First-principles data

With HSE06, we obtain for a (001) film of YScSb2 (about 8 Å thick ({110} on the underlying cubic axes), with Bi for the outermost Sb) a calculated E<sub>g</sub> of 0.00 eV.
Calculations on a sheet of ScInS3 with PBEsol yield an EA of 4.67 eV.
Calculations on Sr<sub>5</sub>CaZn<sub>4</sub>Ga<sub>2</sub> (P3m1) with MACE-MPA-0 (machine-learned potential) yield a polycrystalline transverse sound velocity of 2.190 km s⁻¹ and an elastic Debye temperature θ<sub>D</sub> of 233.4 K.
With PBEsol, we obtain for a lithium-on-platinum substitution (LiPt) in isoferroplatinum (FePt<sub>3</sub>) (site fraction 1/24) (remark: not the ground state) a DOS near E<sub>F</sub> (about ±0.4 eV) of 1.024 states/eV per atom, a spin polarization near E<sub>F</sub> of -41.89 %, a cell spin magnetic moment of 33.73 Bohr magnetons and a max. atomic spin moment m<sub>s</sub> of 3.258 Bohr magnetons.
Calculations on La<sub>4</sub>Fe<sub>3</sub>CoSn<sub>4</sub>N<sub>4</sub> (I-42m) with SOGGA yield a net spin moment of 0.46 μB per atom.
With PBEsol, we obtain for Ti2GeO6 (C2/c) an average volume per atom of 20.0 A^3/atom.
With PBEsol, we obtain for the In<sub>6</sub>Ga<sub>2</sub>Bi(110) surface (C2/m) (d<sub>slab</sub> = 8.5 Å) a mean distance to the closest neighbouring atom of 2.874 Å, a height difference between the highest and lowest nuclei in the film of 6.081 Å and a minimum interatomic distance of 2.643 Å.
Calculations on the (11-20) surface of Zr3MoAl2N2 (P3m1) (7.9 Å film) with HSE06 yield a work function Φ of 3.12 eV.
With PBEsol, we obtain for SrV<sub>3</sub>O<sub>7</sub> (Pmmn) a max. atomic spin moment m<sub>s</sub> of 0.736 Bohr magnetons.
Calculations on a cesium-on-barium substitution (CsBa) in Ba<sub>2</sub>Au<sub>3</sub>AgGa<sub>4</sub> (C222) (site fraction 1/6) with WC (remark: doubtful: it includes the strain energy of another functional's geometry) yield an energy of substitution of 2.07 eV.
Calculations on Ga<sub>4</sub>BNP<sub>4</sub> (R3m) with HSE06 yield a calculated widest band gap in the vicinity of the Fermi level of 0.580 eV and a calculated E<sub>LUMO</sub> − E<sub>HOMO</sub> of 0.580 eV.
Calculations on a neutral Si vacancy in Sc2Co2Si (P-1) (30-atom cell, from the pure elements) with HSE06 (remark: doubtful: it includes the strain energy of another functional's geometry) yield an energy of formation of 3.78 eV.
With MACE-MPA-0 (machine-learned potential), we obtain for the TaCo<sub>6</sub>Al<sub>5</sub>(010) surface (Cmmm) (d<sub>slab</sub> = 18.3 Å) a surface formation energy of 1.84 J/m^2.
Calculations on TiVO<sub>3</sub> (R3c) with AM05 (remark: not the ground state) yield a net spin moment of 0.47 μB per atom.
Calculations on the Ni<sub>2</sub>SnSb(010) surface (Pbcm) (d<sub>slab</sub> = 10.2 Å) with r2SCAN yield a DOS near E<sub>F</sub> (about ±0.2 eV) of 0.562 states/eV per atom.
With LDA, we obtain for Ni substituting for Cu in YCuOSe (P4/nmm) (1 in 8) a cell spin magnetic moment of 0.999 Bohr magnetons and a max. atomic spin moment m<sub>s</sub> of 0.573 Bohr magnetons.